Simulation summary

| compound | space group | theory | volume [Å³ per atom] |
|---|---|---|---|
| triclinic As1 Se2 Te1 | P1 | r²SCAN | 36.7 |